HSE06 on r2SCAN geometries gives an In atom (bonded to 6 O; 3.80 Å from the defect) at an O vacancy (charge 0; the missing O was bonded to 2 In, 1 Ga and 1 Zn; nearest metals Zn at 1.7 Å, Ga at 1.7 Å, In at 2.4 Å, In at 2.4 Å and Ga at 3.3 Å) in amorphous oxide with a metal composition of In:Ga:Zn = 4:1:1 (remark: such values missed their lab check, which had only other elements; a learned potential made the glass) a ¹¹⁵In quadrupolar coupling constant C_Q of -190 MHz.
r2SCAN meta-GGA gives an In atom (bonded to 6 O; 2.78 Å from the defect) at an O vacancy (charge +2; the missing O was bonded to 1 In, 2 Ga and 1 Zn; nearest metals In at 2.1 Å, Zn at 2.3 Å, Ga at 2.4 Å, Ga at 2.4 Å and In at 2.8 Å) in amorphous In-Ga-Zn oxide (In:Ga:Zn = 1:3:2) (remark: such values missed their lab check, which had only other elements; a learned potential made the glass) a ¹¹⁵In quadrupolar coupling constant C_Q of 304 MHz and an electric-field-gradient (EFG) asymmetry η of 0.58.
r2SCAN meta-GGA predicts that an In atom (bonded to 6 O; 3.97 Å from the defect) at interstitial H (charge -1; as H on metal; nearest metals Ga at 1.8 Å, In at 1.9 Å, Zn at 3.0 Å, In at 3.4 Å and In at 3.4 Å) in amorphous oxide with a metal composition of In:Ga:Zn = 3:1:1 (remark: such values missed their lab check, which had only other elements; a learned potential made the glass; usually not the lowest form at this charge) has a ¹¹⁵In quadrupolar coupling constant C_Q of 118 MHz and an electric-field-gradient (EFG) asymmetry η of 0.88.
r2SCAN meta-GGA gives an In atom (bonded to 6 O; 3.24 Å from the defect) at interstitial H (charge -1; as H on metal; nearest metals Ga at 1.6 Å, Ga at 1.8 Å, Zn at 2.8 Å, Ga at 3.1 Å and In at 3.2 Å) in amorphous In-Ga-Zn oxide (In:Ga:Zn = 1:4:1) (remark: such values missed their lab check, which had only other elements; a learned potential made the glass; usually not the lowest form at this charge) a ¹¹⁵In quadrupolar coupling constant C_Q of 125 MHz and an electric-field-gradient (EFG) asymmetry η of 0.79.
r2SCAN with semicore states predicts that an In atom (bonded to 6 O at 2.07 to 2.35 Å) in a-InGaO (In:Ga = 2:1) (defect-free, quenched sample 4) (remark: such values missed their lab check, which had only other elements; a learned potential made the glass) has a ¹¹⁵In quadrupolar coupling constant C_Q of 246 MHz.
r2SCAN meta-GGA predicts that an In atom (bonded to 6 O; to 5 O without the defect; 3.19 Å from the defect) at interstitial H (charge +1; as a hydroxyl; nearest metals Zn at 2.4 Å, Zn at 2.5 Å, Zn at 2.6 Å, Ga at 2.9 Å and Zn at 3.2 Å) in amorphous oxide with a metal composition of In:Ga:Zn = 2:1:3 (remark: such values missed their lab check, which had only other elements; a learned potential made the glass; includes a lasting rearrangement of the glass) has a ¹¹⁵In quadrupolar coupling constant C_Q of 254 MHz and an electric-field-gradient (EFG) asymmetry η of 0.19.
LAK on r2SCAN geometries gives an In atom (bonded to 5 O; to 6 O without the defect; 2.57 Å from the defect) at interstitial H (charge +1; as a hydroxyl; nearest metals Zn at 2.5 Å, In at 2.6 Å, In at 2.7 Å, In at 3.1 Å and Zn at 3.1 Å) in a-InZnO (In:Zn = 2:1) (remark: such values missed their lab check, which had only other elements; a learned potential made the glass; includes a lasting rearrangement of the glass) a ¹¹⁵In quadrupolar coupling constant C_Q of -186 MHz.
LAK on r2SCAN geometries gives an In atom (bonded to 5 O at 2.07 to 2.20 Å) in a-InZnO (In:Zn = 5:1) (defect-free, quenched sample 6) (remark: such values missed their lab check, which had only other elements; a learned potential made the glass) a ¹¹⁵In quadrupolar coupling constant C_Q of -140 MHz.
HSE06 on r2SCAN geometries predicts that an In atom (bonded to 5 O; 3.51 Å from the defect) at an O vacancy holding one H (charge -1; as H on metal; the missing O was bonded to 1 In, 1 Ga and 1 Zn; nearest metals Ga at 1.5 Å, In at 1.8 Å, Zn at 2.1 Å, In at 3.6 Å and In at 3.6 Å) in amorphous oxide with a metal composition of In:Ga:Zn = 2:1:1 (remark: such values missed their lab check, which had only other elements; a learned potential made the glass; it may ionize in a larger cell; metals trap two of the electrons, and in HSE06 such forms are almost never as stable as charge +1) has a ¹¹⁵In quadrupolar coupling constant C_Q of 188 MHz.
r2SCAN with semicore states predicts that an In atom (bonded to 6 O at 2.05 to 2.51 Å) in amorphous In-Ga-Zn oxide (In:Ga:Zn = 5:1:3) (defect-free, quenched sample 5) (remark: such values missed their lab check, which had only other elements; a learned potential made the glass) has a ¹¹⁵In quadrupolar coupling constant C_Q of 268 MHz.
r2SCAN meta-GGA predicts that an In atom (bonded to 5 O; 3.90 Å from the defect) at interstitial H (charge -1; as H on metal; nearest metals In at 1.9 Å, In at 2.0 Å, In at 2.9 Å, In at 3.3 Å and In at 3.4 Å) in In2O3 in the amorphous phase (remark: such values missed their lab check, which had only other elements; a learned potential made the glass; the structure isn't a minimum in HSE06; usually not the lowest form at this charge; the sign means little, as η is near 1) has a ¹¹⁵In quadrupolar coupling constant C_Q of -170 MHz and an electric-field-gradient (EFG) asymmetry η of 0.90.
HSE06 on r2SCAN geometries gives an In atom (bonded to 6 O; to 5 O without the defect; 2.75 Å from the defect) at interstitial H (charge +1; as a hydroxyl; nearest metals Ga at 2.4 Å, In at 2.6 Å, In at 2.8 Å, In at 2.9 Å and Zn at 3.2 Å) in amorphous In-Ga-Zn oxide (In:Ga:Zn = 10:1:1) (remark: such values missed their lab check, which had only other elements; a learned potential made the glass; includes a lasting rearrangement of the glass) a ¹¹⁵In quadrupolar coupling constant C_Q of -253 MHz.
LAK on r2SCAN geometries predicts that an In atom (bonded to 6 O at 2.09 to 2.40 Å) in amorphous oxide with a metal composition of In:Ga:Zn = 3:2:1 (defect-free, quenched sample 5) (remark: such values missed their lab check, which had only other elements; a learned potential made the glass) has a ¹¹⁵In quadrupolar coupling constant C_Q of -154 MHz.
r2SCAN meta-GGA gives an In atom (bonded to 5 O; 3.76 Å from the defect) at an O vacancy with one H 3.4 Å away (charge -1; as H on metal; the missing O was bonded to 1 Ga and 2 Zn; the metals nearest to the vacant site are Zn at 1.6 Å, Zn at 1.7 Å, Zn at 2.1 Å, Zn at 2.2 Å and Zn at 3.3 Å) in amorphous oxide with a metal composition of In:Ga:Zn = 1:1:4 (remark: such values missed their lab check, which had only other elements; a learned potential made the glass; it may ionize in a larger cell; metals trap two of the electrons, and in HSE06 such forms are almost never as stable as charge +1; includes a lasting rearrangement of the glass; the sign means little, as η is near 1) a ¹¹⁵In quadrupolar coupling constant C_Q of -116 MHz and an electric-field-gradient (EFG) asymmetry η of 0.90.
r2SCAN meta-GGA gives an In atom (bonded to 5 O; to 6 O without the defect; 3.52 Å from the defect) at an O vacancy holding one H (charge -1; as H on metal; the missing O was bonded to 3 Ga; nearest metals Ga at 2.0 Å, Ga at 2.2 Å, Ga at 2.2 Å, Ga at 3.4 Å and In at 3.5 Å) in a-InGaO (In:Ga = 1:5) (remark: such values missed their lab check, which had only other elements; a learned potential made the glass; it may ionize in a larger cell; metals trap two of the electrons, and in HSE06 such forms are almost never as stable as charge +1) a ¹¹⁵In quadrupolar coupling constant C_Q of 179 MHz and an electric-field-gradient (EFG) asymmetry η of 0.76.
r2SCAN meta-GGA predicts that an In atom (with a share of the trapped electrons; neighbours O at 2.12, 2.18, 2.20 and 2.26 Å; nearest metal In at 2.92 Å; 3.71 Å from the defect) at interstitial H (charge -1; as a hydroxyl; nearest metals In at 2.5 Å, In at 2.5 Å, In at 2.5 Å, Ga at 2.9 Å and Ga at 3.1 Å) in a-InGaO (In:Ga = 1:2) (remark: such values missed their lab check, which had only other elements; a learned potential made the glass; metals trap two of the electrons, and in HSE06 such forms are almost never as stable as charge +1; includes a lasting rearrangement of the glass) has a ¹¹⁵In quadrupolar coupling constant C_Q of -195 MHz and an electric-field-gradient (EFG) asymmetry η of 0.78.
HSE06 on r2SCAN geometries predicts that an In atom (bonded to 6 O; 2.24 Å from the defect) at an O vacancy (charge +2; the missing O was bonded to 4 In; nearest metals In at 2.1 Å, In at 2.2 Å, In at 2.2 Å, In at 2.2 Å and Ga at 3.4 Å) in amorphous In-Ga oxide (In:Ga = 1:1) (remark: such values missed their lab check, which had only other elements; a learned potential made the glass) has a ¹¹⁵In quadrupolar coupling constant C_Q of -164 MHz.
HSE06 on r2SCAN geometries gives an In atom (bonded to 6 O; 3.44 Å from the defect) at an O vacancy holding one H (charge +1; as H on metal; the missing O was bonded to 2 In and 2 Ga; nearest metals Ga at 1.9 Å, In at 2.3 Å, Ga at 2.5 Å, In at 2.8 Å and Ga at 3.6 Å) in amorphous oxide with a metal composition of In:Ga:Zn = 2:3:1 (remark: such values missed their lab check, which had only other elements; a learned potential made the glass) a ¹¹⁵In quadrupolar coupling constant C_Q of -258 MHz.
HSE06 on r2SCAN geometries predicts that an In atom (bonded to 6 O; 3.92 Å from the defect) at an O vacancy (charge +2; the missing O was bonded to 2 In and 1 Zn; nearest metals In at 2.1 Å, Zn at 2.2 Å, In at 2.3 Å, Zn at 2.6 Å and Zn at 3.2 Å) in a-InZnO (In:Zn = 1:2) (remark: such values missed their lab check, which had only other elements; a learned potential made the glass) has a ¹¹⁵In quadrupolar coupling constant C_Q of 212 MHz.
r2SCAN meta-GGA gives an In atom (bonded to 5 O; 4.00 Å from the defect) at an O vacancy (charge +2; the missing O was bonded to 2 In, 1 Ga and 1 Zn; nearest metals In at 2.1 Å, Zn at 2.3 Å, Ga at 2.5 Å, In at 2.7 Å and In at 3.4 Å) in amorphous oxide with a metal composition of In:Ga:Zn = 4:2:3 (remark: such values missed their lab check, which had only other elements; a learned potential made the glass; the sign means little, as η is near 1) a ¹¹⁵In quadrupolar coupling constant C_Q of -151 MHz and an electric-field-gradient (EFG) asymmetry η of 0.90.
r2SCAN meta-GGA predicts that an In atom (bonded to 6 O; 2.50 Å from the defect) at interstitial H (charge -1; as a hydroxyl; nearest metals In at 2.5 Å, In at 2.5 Å, In at 2.7 Å, Zn at 2.8 Å and In at 2.9 Å) in amorphous In-Zn oxide (In:Zn = 1:1) (remark: such values missed their lab check, which had only other elements; a learned potential made the glass; it may ionize in a larger cell; metals trap two of the electrons, and in HSE06 such forms are almost never as stable as charge +1) has a ¹¹⁵In quadrupolar coupling constant C_Q of 135 MHz and an electric-field-gradient (EFG) asymmetry η of 0.68.